Calculated properties

tetragonal MoPt2Ag in P4/mmm, neutral point defect V_Ag, 32-atom cell, from the pure elements by SevenNet-0 (machine-learned potential) -> ΔEf 0.64 eV
tetragonal VMo4Ge3(101) surface in I4/mcm, 4.3 Å film by DFT (PBEsol) -> E_vac − EF 4.46 eV